{"compound": "Mg₂AsCl (112̄0) surface", "space_group": "R3m", "system": "10.9 Å thick", "method": "SCAN", "remark": "doubtful: it includes the strain energy of another functional's geometry", "surface energy [J m⁻²]": 0.05}
{"compound": "GaAl (100) surface", "space_group": "Cmmm", "system": "6.1 Å thick", "method": "DFT (PBEsol)", "surface energy [J m⁻²]": 0.83}
{"compound": "Gd₂ThFe₉", "space_group": "R3m", "method": "PBEsol+U", "magnetic moment [Bohr magnetons per atom]": 2.51}
{"compound": "Mo", "space_group": "Im-3m", "system": "(111) surface, 4.5 Å film", "method": "DFT (PBE)", "remark": "doubtful: it includes the strain energy of another functional's geometry", "surface energy [J m⁻²]": 3.00, "measured": "Mo (bcc, Im-3m): mean surface energy = 2.2 J/m²"}
{"compound": "Ga₂Al₃P₂As₃ (010) surface", "space_group": "Cm", "system": "7.9 Å thick", "method": "DFT-LDA", "electron affinity (EA) [eV]": 4.31}
{"compound": "Cd₄TeSe₂S", "space_group": "P4̄2m", "method": "DFT (PBEsol)", "V/N [Å³/atom]": 28.5}
{"compound": "Hf₆NiSb₂", "space_group": "P6̄2m", "method": "DFT (PBEsol)", "DOS within ~0.4 eV of E_F [states/eV per atom]": 0.620}
{"compound": "Al7Ga", "space_group": "Fm-3m", "method": "DFT (PBE)", "V/N [Å³/atom]": 16.7}